With HSE06, we obtain for N on O's site near the interface of amorphous Al2O3 on β-Ga2O3(-201) (3.3 Å on the β-Ga2O3 side of interface 1) (remark: one site in one model; a metastable level; includes a wider rearrangement of the stack; an unsure charge correction; this method missed its lab check) a (+5/+4) charge transition level above the VBM of β-Ga2O3 of 1.16 eV.